Formula & Space group & Case & Method & Density of states within about 0.2 eV of the Fermi energy [states/eV per atom] \\
\hline
CoRuSi$_4$ & R$\bar{3}$m & external pressure of 6 GPa & PBEsol & 0.347 \\